* monoclinic gallium oxide, Bi on the Ga site, octahedral Ga position, charge q = 0, defect density 1e20 cm⁻³, isotropic average: PBEsol (partly with r2SCAN force constants) + T-matrix and Boltzmann transport (remark: the same calculation in r2SCAN missed its lab check) lattice thermal conductivity at 200 K 15.4 W/(m K), lattice thermal conductivity at 400 K 8.68 W/(m K), lattice thermal conductivity at 600 K 6.19 W/(m K)
* α-alumina (R-3c), Ta on the Al site, charge state 0, 2 unpaired spins, defect concentration 1e20 cm⁻³, isotropic average: r2SCAN + T-matrix and Boltzmann transport (remark: this method missed its lab check; leaves out scattering by the defect's spin or reorientation; may not be converged in the phonon mesh) lattice thermal conductivity at 200 K 35.2 W/(m K), lattice thermal conductivity at 400 K 18.8 W/(m K), lattice thermal conductivity at 600 K 13.4 W/(m K)
* zinc blende GeSi, Rh on the Ge site, modeled as ordered, uncharged defects at 1E20/cm³, 1 unpaired e⁻ each: PBEsol (partly with r2SCAN force constants) + T-matrix and Boltzmann transport (remark: the same calculation in r2SCAN missed its lab check; leaves out scattering by the defect's spin or reorientation; rough, as its electronic state depends on the k-points; the real, disordered material conducts heat much less well) lattice thermal conductivity at 200 K 41.8 W/(m K), lattice thermal conductivity at 400 K 26.4 W/(m K), lattice thermal conductivity at 600 K 20.1 W/(m K)
* zinc-blende ZnSe (F-43m), Sb on Zn's site, charge +1, no free-carrier scattering, 1e20 defects/cm³: PBEsol (partly with r2SCAN force constants) + T-matrix and Boltzmann transport (remark: the same calculation in r2SCAN missed its lab check on dopants that give free carriers; the defect's scattering is probably a little low; from a small supercell, whose images affect the defect strongly) lattice thermal conductivity at 200 K 13.1 W/(m K), lattice thermal conductivity at 400 K 7.36 W/(m K), lattice thermal conductivity at 600 K 5.04 W/(m K)
* zinc-blende GaP (F-43m), Cl on P's site, neutral, Cl relaxed off the site, 1e20 defects/cm³: HSE06 (partly with r2SCAN force constants) + T-matrix and Boltzmann transport (remark: the same calculation in r2SCAN missed its lab check; rough, as an atom is too loosely held to be harmonic) lattice thermal conductivity at 200 K 32.2 W/(m K), lattice thermal conductivity at 400 K 19.6 W/(m K), lattice thermal conductivity at 600 K 14.8 W/(m K)
* wurtzite AlN (P63mc), Pt on Al's site, charge +1, 2 unpaired electrons, no free-carrier scattering, 1e20 defects/cm³, averaged over directions: r2SCAN + T-matrix and Boltzmann transport (remark: this method missed its lab check on dopants that give free carriers; the defect's scattering is probably a little low; leaves out scattering by the defect's spin or reorientation) lattice thermal conductivity at 200 K 128 W/(m K), lattice thermal conductivity at 400 K 90.4 W/(m K), lattice thermal conductivity at 600 K 68.7 W/(m K)
* 3C-SiC (F-43m), interstitial Co, charge +1, 2 unpaired electrons, no free-carrier scattering, 1e20 defects/cm³: r2SCAN + T-matrix and Boltzmann transport (remark: this method missed its lab check on dopants that give free carriers; the defect's scattering is probably a little low; leaves out scattering by the defect's spin or reorientation; may not be converged in the phonon mesh) lattice thermal conductivity at 200 K 283 W/(m K), lattice thermal conductivity at 400 K 165 W/(m K), lattice thermal conductivity at 600 K 119 W/(m K)
* w-indium nitride, La on the In site, uncharged defects at 1E20/cm3, mean over crystal directions: r2SCAN + T-matrix and Boltzmann transport (remark: this method missed its lab check) lattice thermal conductivity at 200 K 94.2 W/(m K), lattice thermal conductivity at 400 K 52.3 W/(m K), lattice thermal conductivity at 600 K 35.2 W/(m K)